crystal & case & method & remark & BE of occupied level 11 (levels counted from the highest, degeneracies grouped) [eV] & BE of occupied level 12 (levels counted from the highest, degeneracies grouped) [eV] & BE of occupied level 13 (levels counted from the highest, degeneracies grouped) [eV] & BE of occupied level 14 (levels counted from the highest, degeneracies grouped) [eV] \\
\hline
gaseous AcOMe & name: methyl acetate & G0W0@ωB97X-D3(BJ)//ωB97X-D3(BJ) & not checked against measurements & 23.2 & 24.9 & 31.5 & 34.0 \\